DFT results

1. AcTaO4 (P21/c): r²SCAN formation energy -3.52 eV/atom
2. Rb4AgSnBi2 (Pma2): r2SCAN+rVV10 formation energy -0.37 eV/atom
3. tetragonal YbNi₂B₂C (I4/mmm, no. 139): r²SCAN formation energy -0.51 eV/atom
4. cubic Y₃CdO (Pm-3m, no. 221): r²SCAN formation energy -1.46 eV/atom